pristine Ir(111), surface Ir atom (bonded to 9 Ir, and to I and Hf of the adsorbate; 0.1 Å above the adsorbate-free surface's top heavy atom; one of 3 alike) beside intact adsorbed HfI4, adsorbed at an areal density of 0.98/nm² by r²SCAN on r²SCAN+rVV10 geometries (remark: partly dissociated, with a bond stretched by over 18%; at best metastable, as a reacted form is lower) → ground-state q_Bader(Ir) -0.11 e, final-state partial charge on Ir from Bader analysis, including the charge of the core hole -0.24 e, CLS_max − CLS_min for Ir 4f7/2 over like atoms (initial state) 0.13 eV